La2HPO2 (space group Cmcm, #63) was studied in r2SCAN+D4, where its formation energy equals -2.51 eV/atom.

Mg2SiB2 (space group P-6m2) was studied in DFT (r2SCAN), where its bulk modulus equals 107 GPa.

ordered BeGe0.5Si0.5N2 (space group I-4, #82) was studied in r2SCAN+rVV10, where its volume equals 8.7 Å³/atom.

NbNaSiO5 (space group Pna21, #33) was studied in Meep, on r2SCAN with the gap of HSE06, where its wire-grid extinction ratio at 193 nm equals 30.7 dB and its wire-grid transmittance at 193 nm equals 30 %.

ordered CsW3Br1.5Cl5.5 (space group P31c, #159) was studied in DFT (r2SCAN), where its shear modulus equals 5 GPa and its Young's modulus equals 12 GPa.

Mn2Ru(CN)6 (manganese(II) hexacyanoruthenate(II)) (space group P-31m, #162) was studied in DFT (r2SCAN) (remark: without scattering by spins), where its lattice thermal conductivity along a at 300 K by the Boltzmann equation in r2SCAN equals 2.61 W/(m K), its lattice thermal conductivity along b at 300 K by the Boltzmann equation in r2SCAN equals 2.61 W/(m K), its lattice thermal conductivity along c at 300 K by the Boltzmann equation in r2SCAN equals 3.14 W/(m K), its mean lattice thermal conductivity with one isotope of each element at 300 K by the Boltzmann equation in r2SCAN equals 2.79 W/(m K) and its lattice thermal conductivity in its best direction at 300 K by the Boltzmann equation in r2SCAN equals 3.14 W/(m K).

Within r2SCAN+U, monoclinic ferric orthophosphate is found to have a net magnetic moment of 0.00 μB/atom.

CdCu2SiTeSe3 (space group Cm, #8) was studied in hybrid DFT (HSE06), where its computed band gap equals 1.42 eV.

Within DFT (r2SCAN), a Ti5C4O(001) slab (space group I4/m, #87) is found to have a surface energy of 1.65 J/m2.

TiVTc2 (space group Fm-3m) was studied in DFT (r2SCAN), where its resistivity at 300 K of a square wire 8 nm wide in r2SCAN equals 18.2 μΩ cm.

an IrSiS(100) slab (space group P21/c, #14) was studied in DFT (r2SCAN), where its surface energy equals 0.81 J/m2.

Within hybrid DFT (HSE06), AgYO2 (space group I41/amd, #141) is found to have a computed band gap of 1.38 eV.

Within DFT (r2SCAN), NaYMg2S4 (space group P-3m1) is found to have a volume of 22.8 Å³/atom.

Within r2SCAN+rVV10, MoTe3O9 (space group P31c, #159) is found to have a net magnetic moment of 0.00 μB/atom.

Within r2SCAN+U, a FeLaCaO4(100) slab (space group Cmc21, #36) is found to have a surface energy of 1.04 J/m2.

Within r2SCAN+rVV10, BeCN2 (space group I-42d, #122) is found to have a density of 2.19 g/cm³, an energy above competing phases of 76 meV/atom and a cohesive energy of 5.87 eV/atom.